dehydrated amorphous SiO₂ with strained, exposed Si sites and 1.4 free OH/nm², surface Si atom (bonded to 4 O, and to S of the adsorbate; 1.5 Å below the adsorbate-free surface's top heavy atom) beside intact adsorbed H2S, coverage = 0.69/nm2 by PBEsol ΔSCF on r2SCAN+rVV10 geometries (remark: its lab check passed, but had no case like this; one small patch, and a learned potential made the glass; the surface is metastable, as it has a lower form) → Si 2p3/2 core-electron binding energy (CEBE) from the adsorbate-free substrate's vacuum level on a scale anchored to one measured line 109.24 eV, ΔE_B(Si 2p3/2) relative to the substrate line 0.67 eV
amorphous In-Ga-Zn oxide (In:Ga:Zn = 4:2:3), In atom (bonded to 6 O; 3.83 Å from the defect) at interstitial H (charge -1; as a hydroxyl; nearest metals Zn at 2.7 Å, Ga at 2.7 Å, Zn at 2.7 Å, In at 2.8 Å and In at 3.0 Å) by HSE06 on r2SCAN geometries (remark: such values missed their lab check, which had only other elements; a learned potential made the glass; metals trap two of the electrons, and in HSE06 such forms are almost never as stable as charge +1; includes a lasting rearrangement of the glass) → nuclear quadrupole interaction constant C_Q(¹¹⁵In) 103 MHz
oxygen vacancy with incorporated nitrogen near the interface between amorphous Al₂O₃ and the amorphous InGaZnO₄ beneath it, in the amorphous InGaZnO₄, 2.5 Å away from interface 2 by TASK (remark: one site in one model; includes a wider rearrangement of the stack; the same calculation in HSE06 missed its lab check) → +2/-1 CTL referenced to the VBM of amorphous InGaZnO₄ 1.02 eV
the reactant complex of the gas-phase addition RuOF4 + H2O → Ru(OH)2F4, singlet by PW6B95-D3(BJ)//ωB97X-D3(BJ) (ωB97X-V for some structures) (remark: not checked against measurements) → H(298 K) − ΣH(free reactants, 298 K) -45.4 kJ/mol
gas-phase dissociative ionization e⁻ + IrMe(CO)3 → IrMe(CO)2⁺ + CO + 2 e⁻ by r2SCAN-D4//ωB97X-D3(BJ) (remark: not checked against measurements) → thermochemical threshold at 0 K 10.28 eV
AlN(0001) with 0.75 ML NH₂ and 0.25 ML NH₃ together capping every top Al atom, surface N atom (bonded to 3 H and Al; donating 2 H bonds to N, donating an H bond to O; 0.1 Å below the adsorbate-free surface's top heavy atom) beside reacted acetic acid (split into C2H3O2 (with no bond to the surface) and H (on N)), coverage = 1.00/nm2 by r2SCAN ΔSCF on r2SCAN+rVV10 geometries (remark: its lab check passed, but had no case like this; the slab has an unscreened polarization field; the slab's own field lowers the top's lines by roughly 0.55 eV against the substrate's; other products may be lower) → N 1s core-electron binding energy (CEBE) from the adsorbate-free substrate's vacuum level on a scale anchored to one measured line 402.99 eV, ΔE_B(N 1s) relative to the substrate line 2.29 eV, initial-state N 1s chemical shift referenced to the substrate signal 1.13 eV
N on O's site in amorphous InGaZnO4 (cooled at 3 K/ps) by r2SCAN (remark: a learned potential made the glass; not checked against measurements, and a related check on crystals missed) → site-to-site standard deviation of the +1/-1 thermodynamic transition level 0.23 eV, standard deviation across defect sites of the +1/-1 thermodynamic transition level measured from the valence band edge 0.24 eV
pristine Ru(0001), reaction Ru(dmbd)(CO)3 → C9H9O3Ru* + H* (by C-H scission; Ru(dmbd)(CO)3 = tricarbonyl(2,3-dimethylbutadiene)ruthenium), supercell area of 1.01 nm² by r2SCAN+rVV10 (remark: this method missed its lab check on barriers) → energy barrier with respect to the adsorbed state 0.29 eV, transition-state energy relative to the separated reactants -3.85 eV
indium gallium oxide (amorphous, 3 In per 1 Ga), O atom (neighbours In at 2.07 Å (which has 6 O), In at 2.15 Å (6 O), In at 2.26 Å (6 O)), quenched, defect-free, sample ID 2, 1 eV broadening applied, energy calibrant: measured ZnO peak by r2SCAN with half a core hole (remark: not checked against measurements; a learned potential made the glass) → O K-edge XAS peak cross-section (1st of 3 peaks) 1.02 Mb, O K-edge XANES peak height (absolute cross section, 2nd of 3 peaks) 1.05 Mb, σ_abs at the 3rd of 3 O K-edge peaks 0.48 Mb
W(CO)6 adsorbed on bare monoclinic HfO2(-111), coverage 0.76 per nm², intact by r2SCAN+rVV10 → shortest adsorbate–surface O–Hf distance 2.17 angstrom, shortest adsorbate–surface C–O distance 1.33 angstrom, largest W-C bond length change, adsorbed minus free molecule 0.150 angstrom, largest C-O bond length change, adsorbed minus free molecule 0.131 angstrom
diamond cubic Si (Fd-3m), Ag on Si's site, net spin 2 μB at charge +1 and 1 μB at charge 0 by DD-r2SCAN (remark: the spin is unsure; from an extrapolated curve; such barriers missed their lab check, and real ones can be far lower) → classical e⁻ capture barrier (CCD curve crossing, q_initial = +1) 1.95 eV
the gas-phase dissociation NEtMe2 → CH3N(CH2)CH2CH3 + H, parent molecule: ethyldimethylamine by B2GP-PLYP-D3(BJ)//ωB97X-D3(BJ) (remark: not checked against measurements) → BDE at 0 K 3.81 eV